DFT results

1. orthorhombic K2Na2Mg3ZnP4 [Fmm2, #42]: mBEEF (remark: doubtful) hole effective mass mh* harmonically averaged over directions 0.787 m_0
2. monoclinic Mg2Sn2P3As [C2, #5]: PBEsol+D3(BJ) hole effective mass mh* harmonically averaged over directions 0.242 m_0, Hill shear modulus 24.08 GPa, VRH Young's modulus 64.03 GPa, Poisson's ratio (Hill) 0.330, longitudinal acoustic velocity (polycrystalline average) 4.994 km s⁻¹
3. monoclinic PbCdBr2I2 [C2/m, #12]: r²SCAN+D3(BJ) hole effective mass mh* harmonically averaged over directions 0.833 m_0
4. orthorhombic Ga2AlP2As [Imm2, #44]: AM05 hole effective mass mh* harmonically averaged over directions 0.252 m_0
5. monoclinic Na2AcLuSe4 [P2/m, #10]: optB86b-vdW hole effective mass mh* harmonically averaged over directions 0.493 m_0
6. tetragonal BeAg2TiO4 [I-42m, #121]: r2SCAN (remark: doubtful) hole effective mass mh* harmonically averaged over directions 2.216 m_0
7. In3GaAl2P6 [P3m1]: PBEsol hole effective mass mh* harmonically averaged over directions 0.287 m_0, Hill shear modulus 37.64 GPa, VRH Young's modulus 96.73 GPa, elastic stiffness coefficient c11 128.2 GPa, elastic stiffness coefficient c12 52.33 GPa
8. trigonal LaMnAsO6 [P312, #149]: MS0 hole effective mass mh* harmonically averaged over directions 2.473 m_0, maximum atom-resolved spin moment 2.702 μ_B
9. hexagonal Ca3SeC3 [P-6m2, #187]: PBEsol hole effective mass mh* harmonically averaged over directions 0.587 m_0, Hill shear modulus 31.06 GPa, VRH Young's modulus 80.16 GPa, elastic stiffness coefficient c11 114.1 GPa, elastic stiffness coefficient c12 64.37 GPa
10. tetragonal Ag2CuVTe4 [P-42m, #111]: r2SCAN hole effective mass mh* harmonically averaged over directions 0.598 m_0
11. trigonal SrNiSO6 [P312, #149]: r²SCAN+rVV10 hole effective mass mh* harmonically averaged over directions 2.456 m_0
12. GePtS2Se2 [Imm2]: PBEsol hole effective mass mh* harmonically averaged over directions 0.511 m_0, Hill shear modulus 33.02 GPa, VRH Young's modulus 81.23 GPa, Poisson's ratio (Hill) 0.230, longitudinal acoustic velocity (polycrystalline average) 3.824 km s⁻¹